Relaxed structures from a DFT study of these cases:
- bis(ethylbenzene)molybdenum adsorbed on Si(100)-(2×1), with one Cl on each dimer atom
- the reaction Mo(PhEt)2 → Mo(PhEt)* + PhEt (Mo(PhEt)2 = bis(ethylbenzene)molybdenum) on Si(100)-(2×1), with one Cl on each dimer atom

They can include metastable forms and reference structures, such as a clean host or a free molecule. Learned potentials proposed many of the starting structures, and made any amorphous part.

A slab (C16Cl8H36MoSi56), relaxed in r2SCAN+rVV10 with the first 32 atoms held:
117
Lattice="10.8715 0 0 0 10.8715 0 0 0 32.5" pbc="T T F"
H 0.805 0.805 6.004
H 6.24 0.804 6
H 1.913 1.913 6.004
H 7.35 1.914 6
H 3.523 3.523 6.004
H 8.958 3.522 6
H 4.63 4.63 6.004
H 10.068 4.632 6
H 0.804 6.24 6
H 6.241 6.241 6.004
H 7.348 7.348 6.004
H 1.914 7.35 6
H 3.522 8.958 6
H 8.959 8.959 6.004
H 4.632 10.068 6
H 10.066 10.066 6.004
Si 0 0 6.927
Si 5.436 0 6.927
Si 2.718 2.718 6.927
Si 8.154 2.718 6.927
Si 0 5.436 6.927
Si 5.436 5.436 6.927
Si 2.718 8.154 6.927
Si 8.154 8.154 6.927
Si 4.077 1.359 8.286
Si 9.513 1.359 8.286
Si 1.359 4.077 8.286
Si 6.795 4.077 8.286
Si 4.077 6.795 8.286
Si 9.513 6.795 8.286
Si 1.359 9.513 8.286
Si 6.795 9.513 8.286
Si 8.133 0.022 9.64
Si 5.457 2.697 9.643
Si 10.851 2.738 9.64
Si 8.174 5.415 9.641
Si 2.699 5.455 9.64
Si 0.021 8.134 9.642
Si 5.415 8.175 9.64
Si 2.739 10.851 9.641
Si 1.359 1.36 10.922
Si 4.077 4.077 10.924
Si 6.793 6.795 10.922
Si 9.511 9.514 10.922
Si 6.796 1.358 11.074
Si 9.511 4.073 11.071
Si 1.361 6.793 11.07
Si 4.081 9.515 11.071
Si 10.869 0.005 12.233
Si 2.718 2.717 12.237
Si 5.437 5.436 12.237
Si 8.149 8.157 12.233
Si 5.439 0 12.469
Si 8.154 2.715 12.469
Si 0.001 5.431 12.458
Si 2.723 8.153 12.458
Si 9.578 1.292 13.723
Si 4.015 1.427 13.716
Si 1.421 4.009 13.713
Si 6.727 4.14 13.716
Si 4.145 6.733 13.713
Si 9.446 6.856 13.698
Si 6.862 9.447 13.722
Si 1.298 9.58 13.699
Si 2.213 0.503 14.903
Si 0.51 2.208 14.917
Si 4.926 3.228 14.921
Si 3.22 4.934 14.902
Si 7.652 5.941 14.902
Si 5.946 7.644 14.917
Si 10.372 8.654 14.883
Si 8.668 10.358 14.922
Cl 8.169 5.437 16.846
Cl 2.702 5.453 16.844
Cl 0.031 8.121 16.819
Cl 2.716 10.856 16.847
Cl 0.024 2.696 16.874
Cl 5.411 2.743 16.874
Cl 5.459 8.131 16.873
Cl 8.202 10.824 16.884
H 10.723 5.704 18.425
H 2.443 8.305 18.423
H 9.244 7.532 19.045
H 0.61 9.777 19.04
H 1.576 4.034 19.082
H 4.121 6.589 19.081
C 0.049 5.522 19.476
C 2.625 8.109 19.473
H 2.434 0.544 19.686
H 7.618 5.695 19.686
C 1.03 4.571 19.847
C 3.582 7.133 19.846
H 0.819 1.201 19.959
H 6.95 7.306 19.962
C 9.116 7.222 20.085
C 0.917 9.907 20.08
C 1.523 0.428 20.274
C 7.727 6.606 20.276
C 10.208 6.261 20.46
C 1.883 8.82 20.457
H 9.2 8.124 20.699
H 0.014 9.817 20.692
Mo 1.59 6.565 20.813
C 1.319 4.345 21.216
C 3.809 6.849 21.215
H 1.775 0.601 21.323
H 7.556 6.351 21.325
H 2.084 3.634 21.498
H 4.524 6.087 21.499
C 10.507 6.022 21.83
C 2.124 8.524 21.827
C 0.615 5.071 22.211
C 3.08 7.55 22.209
H 9.985 6.59 22.592
H 1.553 9.044 22.588
H 0.842 4.915 23.258
H 3.236 7.326 23.257

A slab (C16Cl8H36MoSi56), relaxed in r2SCAN+rVV10 with the first 32 atoms held:
117
Lattice="10.8715 0 0 0 10.8715 0 0 0 32.5" pbc="T T F"
H 0.805 0.805 6.004
H 6.24 0.804 6
H 1.913 1.913 6.004
H 7.35 1.914 6
H 3.523 3.523 6.004
H 8.958 3.522 6
H 4.63 4.63 6.004
H 10.068 4.632 6
H 0.804 6.24 6
H 6.241 6.241 6.004
H 7.348 7.348 6.004
H 1.914 7.35 6
H 3.522 8.958 6
H 8.959 8.959 6.004
H 4.632 10.068 6
H 10.066 10.066 6.004
Si 0 0 6.927
Si 5.436 0 6.927
Si 2.718 2.718 6.927
Si 8.154 2.718 6.927
Si 0 5.436 6.927
Si 5.436 5.436 6.927
Si 2.718 8.154 6.927
Si 8.154 8.154 6.927
Si 4.077 1.359 8.286
Si 9.513 1.359 8.286
Si 1.359 4.077 8.286
Si 6.795 4.077 8.286
Si 4.077 6.795 8.286
Si 9.513 6.795 8.286
Si 1.359 9.513 8.286
Si 6.795 9.513 8.286
Si 8.133 0.021 9.642
Si 5.457 2.697 9.64
Si 10.851 2.739 9.643
Si 8.175 5.415 9.641
Si 2.697 5.456 9.642
Si 0.021 8.133 9.639
Si 5.416 8.174 9.642
Si 2.738 10.852 9.64
Si 1.36 1.359 10.924
Si 4.077 4.074 10.922
Si 6.797 6.795 10.924
Si 9.515 9.513 10.922
Si 6.795 1.362 11.071
Si 9.512 4.078 11.073
Si 1.357 6.795 11.07
Si 4.077 9.515 11.071
Si -0.001 0.001 12.236
Si 2.719 2.717 12.238
Si 5.438 5.432 12.232
Si 8.16 8.153 12.236
Si 5.436 0.004 12.463
Si 8.153 2.719 12.467
Si 10.87 5.438 12.466
Si 2.715 8.157 12.459
Si 9.579 1.296 13.714
Si 4.013 1.426 13.721
Si 1.422 4.012 13.712
Si 6.73 4.143 13.719
Si 4.139 6.729 13.698
Si 9.449 6.861 13.723
Si 6.866 9.454 13.704
Si 1.292 9.577 13.714
Si 2.206 0.509 14.907
Si 0.504 2.216 14.916
Si 4.926 3.232 14.915
Si 3.222 4.934 14.901
Si 7.644 5.946 14.918
Si 5.941 7.65 14.88
Si 10.368 8.661 14.92
Si 8.664 10.367 14.911
Cl 2.716 5.437 16.849
Cl 5.415 8.165 16.82
Cl 2.687 0.002 16.863
Cl 8.164 0.002 16.857
Cl 0.013 2.712 16.864
Cl 5.41 2.755 16.875
Cl 8.105 5.478 16.881
Cl 10.867 8.171 16.873
H 5.255 10.76 18.015
H 3.075 7.844 18.482
H 4.944 6.34 18.92
H 6.863 9.197 19.098
C 5.397 10.794 19.086
H 1.552 9.641 19.287
H 3.939 1.496 19.394
C 3.029 8.072 19.541
H 3.114 4.795 19.721
C 6.311 9.907 19.705
C 4.657 0.838 19.869
H 4.713 4.06 19.865
C 4.731 6.225 19.984
C 2.16 9.096 19.998
C 4.075 4.865 20.234
C 3.857 7.357 20.448
H 5.69 6.269 20.509
H 9.221 9.822 20.608
Mo 4.275 9.608 20.688
C 6.507 9.923 21.109
H 7.544 8.067 21.223
C 4.83 0.859 21.274
H 3.9 4.705 21.301
C 2.109 9.42 21.375
C 8.939 9.655 21.649
C 7.542 9.033 21.735
H 1.467 10.22 21.721
C 3.805 7.702 21.825
H 4.251 1.543 21.882
C 5.754 10.844 21.887
H 9.686 9.001 22.102
H 8.968 10.619 22.161
C 2.937 8.725 22.291
H 4.452 7.184 22.525
H 7.278 8.843 22.779
H 5.876 10.852 22.965
H 2.925 8.987 23.342

A slab (C16Cl8H36MoSi56), relaxed in r2SCAN+rVV10 with the first 32 atoms held:
117
Lattice="10.8715 0 0 0 10.8715 0 0 0 32.5" pbc="T T F"
H 0.805 0.805 6.004
H 6.24 0.804 6
H 1.913 1.913 6.004
H 7.35 1.914 6
H 3.523 3.523 6.004
H 8.958 3.522 6
H 4.63 4.63 6.004
H 10.068 4.632 6
H 0.804 6.24 6
H 6.241 6.241 6.004
H 7.348 7.348 6.004
H 1.914 7.35 6
H 3.522 8.958 6
H 8.959 8.959 6.004
H 4.632 10.068 6
H 10.066 10.066 6.004
Si 0 0 6.927
Si 5.436 0 6.927
Si 2.718 2.718 6.927
Si 8.154 2.718 6.927
Si 0 5.436 6.927
Si 5.436 5.436 6.927
Si 2.718 8.154 6.927
Si 8.154 8.154 6.927
Si 4.077 1.359 8.286
Si 9.513 1.359 8.286
Si 1.359 4.077 8.286
Si 6.795 4.077 8.286
Si 4.077 6.795 8.286
Si 9.513 6.795 8.286
Si 1.359 9.513 8.286
Si 6.795 9.513 8.286
Si 8.131 0.023 9.648
Si 5.47 2.687 9.635
Si 10.85 2.74 9.639
Si 8.179 5.406 9.647
Si 2.693 5.461 9.64
Si 0.013 8.146 9.642
Si 5.415 8.176 9.638
Si 2.737 10.85 9.652
Si 1.344 1.36 10.93
Si 4.088 4.071 10.892
Si 6.8 6.8 10.912
Si 9.511 9.525 10.941
Si 6.797 1.357 11.09
Si 9.513 4.057 11.087
Si 1.349 6.808 11.065
Si 4.09 9.515 11.081
Si 2.741 2.714 12.213
Si 5.436 5.431 12.211
Si 8.145 8.157 12.248
Si 10.842 0.034 12.282
Si 8.165 2.69 12.507
Si 10.867 5.443 12.455
Si 2.708 8.168 12.459
Si 5.455 10.859 12.496
Si 4.008 1.418 13.718
Si 1.45 4.025 13.661
Si 6.73 4.149 13.698
Si 4.125 6.715 13.675
Si 9.439 6.857 13.716
Si 1.295 9.607 13.713
Si 9.53 1.247 13.842
Si 6.906 9.455 13.763
Si 0.502 2.279 14.889
Si 4.946 3.215 14.901
Si 3.242 4.918 14.916
Si 7.615 5.958 14.92
Si 5.89 7.66 14.886
Si 10.404 8.633 14.913
Si 2.191 0.541 14.953
Si 8.652 10.304 15.154
Cl 0.146 3.175 16.728
Cl 0.364 7.88 16.662
H 6.981 0.003 16.848
Cl 5.474 2.673 16.819
Cl 5.187 8.172 16.763
Cl 2.648 0.101 16.917
Cl 2.871 5.381 16.893
Cl 8.048 5.451 16.886
C 8.042 10.645 16.999
H 8.475 1.934 17.356
C 8.699 0.924 17.68
H 7.349 8.74 17.916
C 8.12 9.499 17.971
C 9.86 0.706 18.434
H 9.331 7.134 18.585
H 10.508 1.53 18.698
C 9.226 9.227 18.772
C 10.139 10.3 18.983
Cl 5.79 0.155 19.076
C 9.395 7.86 19.397
H 0.691 7.781 19.518
H 0.162 10.154 19.573
Mo 8.172 0.177 19.863
H 8.532 7.659 20.038
C 10.692 7.619 20.156
H 10.73 6.586 20.506
H 8.777 3.024 20.829
H 6.225 8.282 20.916
H 10.797 8.262 21.031
H 6.398 2.28 21.094
H 10.588 1.328 21.233
C 8.536 2.022 21.155
C 9.554 1.074 21.433
C 7.208 1.622 21.377
C 6.895 0.304 21.821
C 9.225 10.617 21.803
H 5.852 0.026 21.86
H 10.021 9.896 21.934
C 6.268 8.223 22.006
C 7.874 10.19 22.018
H 8.411 8.161 22.248
H 6.171 7.179 22.305
H 5.401 8.757 22.396
C 7.575 8.81 22.526
H 7.564 8.827 23.624

A slab (C16Cl8H36MoSi56), relaxed in r2SCAN+rVV10 with the first 32 atoms held:
117
Lattice="10.8715 0 0 0 10.8715 0 0 0 32.5" pbc="T T F"
H 0.805 0.805 6.004
H 6.24 0.804 6
H 1.913 1.913 6.004
H 7.35 1.914 6
H 3.523 3.523 6.004
H 8.958 3.522 6
H 4.63 4.63 6.004
H 10.068 4.632 6
H 0.804 6.24 6
H 6.241 6.241 6.004
H 7.348 7.348 6.004
H 1.914 7.35 6
H 3.522 8.958 6
H 8.959 8.959 6.004
H 4.632 10.068 6
H 10.066 10.066 6.004
Si 0 0 6.927
Si 5.436 0 6.927
Si 2.718 2.718 6.927
Si 8.154 2.718 6.927
Si 0 5.436 6.927
Si 5.436 5.436 6.927
Si 2.718 8.154 6.927
Si 8.154 8.154 6.927
Si 4.077 1.359 8.286
Si 9.513 1.359 8.286
Si 1.359 4.077 8.286
Si 6.795 4.077 8.286
Si 4.077 6.795 8.286
Si 9.513 6.795 8.286
Si 1.359 9.513 8.286
Si 6.795 9.513 8.286
Si 8.134 0.021 9.641
Si 5.456 2.698 9.64
Si 10.852 2.738 9.642
Si 8.176 5.414 9.641
Si 2.698 5.456 9.641
Si 0.022 8.132 9.64
Si 5.416 8.174 9.641
Si 2.738 10.852 9.641
Si 1.36 1.361 10.926
Si 4.075 4.075 10.923
Si 6.795 6.792 10.921
Si 9.516 9.514 10.92
Si 6.796 1.361 11.07
Si 9.514 4.076 11.073
Si 1.359 6.793 11.071
Si 4.077 9.513 11.07
Si 0.001 0 12.236
Si 2.717 2.72 12.241
Si 5.436 5.432 12.234
Si 8.159 8.151 12.228
Si 5.435 0.004 12.459
Si 8.155 2.718 12.466
Si 0.003 5.433 12.467
Si 2.718 8.153 12.461
Si 9.582 1.296 13.716
Si 4.015 1.427 13.716
Si 1.425 4.012 13.725
Si 6.728 4.14 13.715
Si 4.138 6.726 13.708
Si 9.451 6.86 13.711
Si 6.863 9.45 13.697
Si 1.296 9.577 13.712
Si 2.215 0.504 14.908
Si 0.508 2.208 14.922
Si 4.929 3.227 14.918
Si 3.226 4.934 14.922
Si 7.646 5.946 14.901
Si 5.944 7.65 14.884
Si 10.368 8.659 14.908
Si 8.662 10.361 14.897
Cl 5.45 8.168 16.834
Cl 0.008 2.69 16.872
Cl 5.422 2.726 16.87
Cl 2.743 5.442 16.869
Cl 8.124 5.462 16.86
Cl 10.853 8.169 16.864
Cl 8.154 10.827 16.854
Cl 2.721 10.864 16.853
H 5.381 10.662 18.427
H 7.957 8.092 18.501
H 7.104 1.473 19.062
H 6.108 6.644 19.127
H 3.885 8.87 19.067
H 9.632 9.814 19.148
C 8.135 8.299 19.55
C 5.568 10.869 19.475
H 7.973 5.035 19.73
H 2.257 10.718 19.69
C 6.548 0.955 19.834
C 9.089 9.279 19.917
H 6.371 4.341 20.002
H 1.585 9.107 19.964
C 3.752 9.191 20.102
C 6.43 6.506 20.161
C 7.062 5.121 20.326
C 2.361 9.807 20.281
C 7.387 7.601 20.537
C 4.842 10.158 20.469
H 3.835 8.295 20.725
H 5.535 6.573 20.787
Mo 7.089 9.86 20.858
C 6.819 1.216 21.2
C 9.304 9.583 21.284
H 2.182 10.063 21.328
H 7.327 4.935 21.369
H 7.583 1.932 21.473
H 10.016 10.349 21.563
C 5.123 10.432 21.836
C 7.617 7.913 21.905
C 6.1 0.519 22.204
C 8.567 8.895 22.281
H 4.59 9.884 22.606
H 7.039 7.403 22.668
H 6.312 0.703 23.25
H 8.712 9.136 23.327

A slab (C16Cl8H36MoSi56), relaxed in r2SCAN+rVV10 with the first 32 atoms held:
117
Lattice="10.8715 0 0 0 10.8715 0 0 0 32.5" pbc="T T F"
H 0.805 0.805 6.004
H 6.24 0.804 6
H 1.913 1.913 6.004
H 7.35 1.914 6
H 3.523 3.523 6.004
H 8.958 3.522 6
H 4.63 4.63 6.004
H 10.068 4.632 6
H 0.804 6.24 6
H 6.241 6.241 6.004
H 7.348 7.348 6.004
H 1.914 7.35 6
H 3.522 8.958 6
H 8.959 8.959 6.004
H 4.632 10.068 6
H 10.066 10.066 6.004
Si 0 0 6.927
Si 5.436 0 6.927
Si 2.718 2.718 6.927
Si 8.154 2.718 6.927
Si 0 5.436 6.927
Si 5.436 5.436 6.927
Si 2.718 8.154 6.927
Si 8.154 8.154 6.927
Si 4.077 1.359 8.286
Si 9.513 1.359 8.286
Si 1.359 4.077 8.286
Si 6.795 4.077 8.286
Si 4.077 6.795 8.286
Si 9.513 6.795 8.286
Si 1.359 9.513 8.286
Si 6.795 9.513 8.286
Si 8.136 0.023 9.649
Si 5.477 2.682 9.635
Si 10.842 2.739 9.65
Si 8.175 5.407 9.641
Si 2.699 5.456 9.634
Si 0.009 8.149 9.643
Si 5.417 8.174 9.647
Si 2.732 10.858 9.642
Si 1.338 1.348 10.936
Si 4.096 4.067 10.888
Si 6.807 6.791 10.924
Si 9.51 9.529 10.95
Si 1.346 6.797 11.048
Si 6.815 1.363 11.096
Si 9.48 4.054 11.09
Si 4.091 9.541 11.067
Si 2.739 2.714 12.197
Si 5.457 5.401 12.222
Si 10.837 0.029 12.31
Si 8.147 8.16 12.26
Si 10.841 5.441 12.428
Si 2.705 8.179 12.41
Si 5.466 0.008 12.491
Si 8.153 2.694 12.556
Si 1.411 4.017 13.615
Si 4.138 6.753 13.598
Si 4.029 1.45 13.713
Si 9.449 6.854 13.722
Si 1.292 9.557 13.712
Si 6.7 4.127 13.791
Si 6.91 9.48 13.764
Si 9.555 1.272 13.888
Si 3.132 5.042 14.814
Si 5.911 7.642 14.842
Si 2.252 0.476 14.882
Si 0.599 2.229 14.901
Si 7.636 5.958 14.929
Si 10.38 8.636 14.945
Si 4.788 3.32 14.951
Si 8.67 10.316 15.135
H 6.138 0.846 16.659
Cl 2.582 5.693 16.687
Cl 0.598 2.915 16.845
Cl 5.228 7.957 16.775
Cl 2.802 10.822 16.814
Cl 8.086 5.561 16.911
Cl 0.071 8.081 16.862
Cl 4.81 3.065 17.004
H 7.34 9.556 17.004
C 7.968 10.451 16.968
C 7.119 0.807 17.119
C 7.784 1.998 17.44
H 7.287 2.951 17.352
C 9 1.962 18.185
C 8.832 10.466 18.205
H 9.395 2.899 18.54
H 5.365 9.699 18.511
C 9.56 0.748 18.61
H 7.367 8.07 18.574
H 9.186 9.515 18.577
H 0.785 0.518 18.769
C 10.803 0.641 19.447
H 4.3 0.912 19.405
Mo 7.379 0.896 19.407
C 5.786 10.17 19.386
C 7.351 8.19 19.659
H 0.376 2.738 19.83
C 5.169 0.495 19.893
H 5.414 7.234 19.884
H 6.784 6.123 19.999
H 8.373 8.04 20.016
C 6.879 9.563 20.042
H 10.742 10.582 20.02
Cl 7.423 3.317 20.225
C 6.433 7.122 20.26
C 0.183 1.816 20.381
H 1.055 1.624 21.008
H 10.19 1.994 21.025
C 5.699 1.06 21.052
C 7.512 10.275 21.111
H 6.401 7.2 21.348
H 5.308 2.001 21.41
C 6.896 0.561 21.629
H 8.404 9.87 21.571
H 7.375 1.121 22.418

A slab (C16Cl8H36MoSi56), relaxed in r2SCAN+rVV10 with the first 32 atoms held:
117
Lattice="10.8715 0 0 0 10.8715 0 0 0 32.5" pbc="T T F"
H 0.805 0.805 6.004
H 6.24 0.804 6
H 1.913 1.913 6.004
H 7.35 1.914 6
H 3.523 3.523 6.004
H 8.958 3.522 6
H 4.63 4.63 6.004
H 10.068 4.632 6
H 0.804 6.24 6
H 6.241 6.241 6.004
H 7.348 7.348 6.004
H 1.914 7.35 6
H 3.522 8.958 6
H 8.959 8.959 6.004
H 4.632 10.068 6
H 10.066 10.066 6.004
Si 0 0 6.927
Si 5.436 0 6.927
Si 2.718 2.718 6.927
Si 8.154 2.718 6.927
Si 0 5.436 6.927
Si 5.436 5.436 6.927
Si 2.718 8.154 6.927
Si 8.154 8.154 6.927
Si 4.077 1.359 8.286
Si 9.513 1.359 8.286
Si 1.359 4.077 8.286
Si 6.795 4.077 8.286
Si 4.077 6.795 8.286
Si 9.513 6.795 8.286
Si 1.359 9.513 8.286
Si 6.795 9.513 8.286
Si 8.133 0.021 9.638
Si 5.457 2.697 9.643
Si 10.852 2.739 9.64
Si 8.175 5.416 9.643
Si 2.698 5.456 9.639
Si 0.021 8.132 9.642
Si 5.417 8.174 9.639
Si 2.739 10.851 9.643
Si 1.359 1.361 10.923
Si 4.078 4.081 10.922
Si 6.795 6.798 10.924
Si 9.507 9.511 10.92
Si 6.799 1.358 11.071
Si 9.515 4.075 11.073
Si 1.36 6.79 11.071
Si 4.081 9.511 11.071
Si 10.864 0.001 12.228
Si 2.718 2.724 12.233
Si 5.436 5.44 12.237
Si 8.152 8.156 12.241
Si 8.157 2.717 12.466
Si 0.003 5.433 12.468
Si 2.724 8.146 12.459
Si 5.445 10.867 12.463
Si 9.578 1.289 13.72
Si 4.023 1.43 13.696
Si 1.427 4.01 13.723
Si 6.735 4.147 13.708
Si 4.145 6.729 13.723
Si 9.447 6.858 13.712
Si 6.862 9.447 13.729
Si 1.289 9.569 13.688
Si 2.221 0.495 14.864
Si 0.516 2.198 14.91
Si 4.942 3.222 14.902
Si 3.232 4.923 14.918
Si 7.653 5.94 14.919
Si 5.943 7.646 14.928
Si 10.373 8.655 14.902
Si 8.668 10.36 14.925
Cl 5.475 2.72 16.84
Cl 0.023 8.138 16.843
Cl 2.754 10.812 16.789
Cl 0.033 2.654 16.878
Cl 2.739 5.411 16.874
Cl 8.167 5.438 16.859
Cl 5.446 8.134 16.879
Cl 8.199 10.842 16.887
H 2.577 2.564 18.223
H 0.656 10.348 18.631
H 4.306 0.883 18.852
H 2.582 8.857 18.867
C 2.887 2.47 19.255
H 10.065 1.223 19.625
C 3.868 1.514 19.616
H 0.794 7.238 19.57
H 2.399 6.503 19.668
C 0.675 10.514 19.701
C 2.405 8.655 19.927
H 6.858 1.258 19.986
H 1.533 4.002 19.975
C 1.755 7.279 20.085
C 2.299 3.287 20.248
C 10.712 0.637 20.268
H 3.382 8.654 20.42
C 1.556 9.748 20.512
H 5.245 10.351 20.696
Mo 1.995 1.105 20.851
C 6.753 0.981 21.038
C 4.276 1.355 20.963
H 1.582 7.048 21.139
H 7.543 0.267 21.278
C 5.37 0.382 21.302
H 6.908 1.882 21.636
C 2.689 3.137 21.602
C 10.749 0.884 21.661
C 1.585 10.009 21.908
C 3.672 2.175 21.955
H 10.132 1.663 22.091
H 5.281 0.08 22.349
H 2.228 3.743 22.37
C 0.756 0.135 22.484
H 2.272 9.453 22.537
H 3.96 2.053 22.993
H 0.805 0.333 23.547

A slab (C16Cl8H36MoSi56), relaxed in r2SCAN+rVV10 with the first 32 atoms held:
117
Lattice="10.8715 0 0 0 10.8715 0 0 0 32.5" pbc="T T F"
H 0.805 0.805 6.004
H 6.24 0.804 6
H 1.913 1.913 6.004
H 7.35 1.914 6
H 3.523 3.523 6.004
H 8.958 3.522 6
H 4.63 4.63 6.004
H 10.068 4.632 6
H 0.804 6.24 6
H 6.241 6.241 6.004
H 7.348 7.348 6.004
H 1.914 7.35 6
H 3.522 8.958 6
H 8.959 8.959 6.004
H 4.632 10.068 6
H 10.066 10.066 6.004
Si 0 0 6.927
Si 5.436 0 6.927
Si 2.718 2.718 6.927
Si 8.154 2.718 6.927
Si 0 5.436 6.927
Si 5.436 5.436 6.927
Si 2.718 8.154 6.927
Si 8.154 8.154 6.927
Si 4.077 1.359 8.286
Si 9.513 1.359 8.286
Si 1.359 4.077 8.286
Si 6.795 4.077 8.286
Si 4.077 6.795 8.286
Si 9.513 6.795 8.286
Si 1.359 9.513 8.286
Si 6.795 9.513 8.286
Si 8.133 0.021 9.64
Si 5.456 2.698 9.643
Si 10.851 2.738 9.64
Si 8.174 5.416 9.641
Si 2.699 5.455 9.64
Si 0.02 8.134 9.642
Si 5.416 8.174 9.639
Si 2.738 10.852 9.641
Si 1.359 1.361 10.923
Si 4.076 4.077 10.925
Si 6.793 6.795 10.922
Si 9.511 9.515 10.923
Si 6.796 1.358 11.073
Si 9.511 4.073 11.07
Si 1.361 6.793 11.068
Si 4.081 9.515 11.07
Si 10.868 0.006 12.231
Si 2.718 2.718 12.235
Si 5.437 5.436 12.234
Si 8.148 8.157 12.231
Si 5.439 0 12.467
Si 8.154 2.716 12.467
Si 0.001 5.431 12.455
Si 2.723 8.153 12.455
Si 9.578 1.292 13.721
Si 4.015 1.428 13.713
Si 1.421 4.009 13.711
Si 6.726 4.139 13.712
Si 4.145 6.733 13.71
Si 9.445 6.855 13.693
Si 6.862 9.448 13.721
Si 1.299 9.58 13.694
Si 2.213 0.503 14.893
Si 0.511 2.207 14.909
Si 4.925 3.229 14.914
Si 3.222 4.932 14.892
Si 7.651 5.941 14.893
Si 5.947 7.643 14.909
Si 10.369 8.656 14.869
Si 8.668 10.357 14.914
Cl 8.17 5.431 16.839
Cl 2.703 5.452 16.84
Cl 0.029 8.122 16.81
Cl 2.722 10.856 16.84
Cl 0.026 2.695 16.871
Cl 5.411 2.743 16.87
Cl 5.46 8.129 16.871
Cl 8.207 10.818 16.882
H 10.684 5.748 18.385
H 2.401 8.347 18.385
H 9.188 7.57 18.979
H 0.57 9.833 18.977
H 1.531 4.085 19.065
H 4.07 6.636 19.066
C 10.87 5.572 19.438
C 2.575 8.16 19.438
H 2.373 0.609 19.646
H 7.55 5.757 19.646
C 0.977 4.623 19.823
C 3.528 7.186 19.824
H 0.75 1.253 19.906
H 6.897 7.375 19.906
C 9.06 7.277 20.023
C 0.861 9.961 20.021
C 1.457 0.485 20.226
C 7.668 6.673 20.227
C 10.148 6.317 20.412
C 1.826 8.878 20.411
H 9.15 8.188 20.623
H 10.821 9.866 20.62
Mo 1.529 6.625 20.783
C 1.255 4.407 21.196
C 3.745 6.909 21.196
H 1.698 0.656 21.279
H 7.498 6.431 21.279
H 2.021 3.7 21.488
H 4.456 6.147 21.489
C 10.437 6.086 21.786
C 2.057 8.591 21.785
C 0.543 5.139 22.181
C 3.01 7.619 22.181
H 9.911 6.662 22.539
H 1.479 9.115 22.538
H 0.767 4.997 23.231
H 3.156 7.399 23.231

A slab (C8Cl8H26MoSi56), relaxed in r2SCAN+rVV10 with the first 32 atoms held:
99
Lattice="10.8715 0 0 0 10.8715 0 0 0 32.5" pbc="T T F"
H 0.805 0.805 6.004
H 6.24 0.804 6
H 1.913 1.913 6.004
H 7.35 1.914 6
H 3.523 3.523 6.004
H 8.958 3.522 6
H 4.63 4.63 6.004
H 10.068 4.632 6
H 0.804 6.24 6
H 6.241 6.241 6.004
H 1.914 7.35 6
H 7.348 7.348 6.004
H 3.522 8.958 6
H 8.959 8.959 6.004
H 4.632 10.068 6
H 10.066 10.066 6.004
Si 0 0 6.927
Si 5.436 0 6.927
Si 2.718 2.718 6.927
Si 8.154 2.718 6.927
Si 0 5.436 6.927
Si 5.436 5.436 6.927
Si 2.718 8.154 6.927
Si 8.154 8.154 6.927
Si 4.077 1.359 8.286
Si 9.513 1.359 8.286
Si 1.359 4.077 8.286
Si 6.795 4.077 8.286
Si 4.077 6.795 8.286
Si 9.513 6.795 8.286
Si 1.359 9.513 8.286
Si 6.795 9.513 8.286
Si 8.136 0.019 9.645
Si 5.455 2.698 9.639
Si 10.852 2.737 9.638
Si 8.171 5.416 9.643
Si 2.696 5.461 9.642
Si 0.021 8.136 9.641
Si 5.415 8.171 9.641
Si 2.741 10.846 9.64
Si 1.359 1.353 10.916
Si 4.08 4.083 10.92
Si 6.789 6.793 10.931
Si 9.519 9.513 10.933
Si 6.791 1.359 11.069
Si 9.516 4.079 11.066
Si 1.361 6.807 11.073
Si 4.074 9.501 11.073
Si 2.715 2.718 12.215
Si 8.154 8.151 12.246
Si 5.431 5.438 12.255
Si 0.015 10.865 12.25
Si 8.157 2.718 12.45
Si 10.868 5.451 12.457
Si 2.717 8.154 12.481
Si 5.438 10.857 12.458
Si 9.565 1.288 13.7
Si 4.007 1.414 13.688
Si 1.413 4.012 13.684
Si 6.759 4.15 13.712
Si 4.135 6.732 13.748
Si 9.448 6.863 13.729
Si 6.859 9.443 13.724
Si 1.303 9.576 13.752
Si 2.194 0.575 14.904
Si 0.478 2.24 14.88
Si 4.943 3.2 14.851
Si 3.232 4.865 14.887
Si 7.648 5.947 14.933
Si 5.938 7.649 14.93
Si 10.37 8.659 14.93
Si 8.661 10.365 14.919
Cl 10.828 2.748 16.821
Cl 8.163 0.017 16.858
Cl 5.396 2.714 16.864
Cl 8.12 5.441 16.884
Cl 0.034 8.162 16.87
Cl 5.402 8.154 16.869
Cl 2.718 0.425 16.959
Cl 2.793 5.022 16.953
Mo 3.177 2.717 18.259
H 5.422 10.795 18.435
H 6.75 10.408 19.526
C 5.734 10.8 19.481
H 6.42 1.968 19.569
H 0.95 1.391 19.692
H 0.863 3.897 19.712
C 1.856 1.964 19.841
C 1.806 3.382 19.843
H 3.134 0.212 19.862
C 3.112 1.291 19.946
H 2.999 5.202 19.883
C 4.339 2.016 19.979
C 4.271 3.452 19.999
H 5.191 4.026 19.987
C 3.021 4.122 19.958
H 5.095 10.106 20.029
C 5.678 1.333 20.066
H 5.974 1.301 21.122
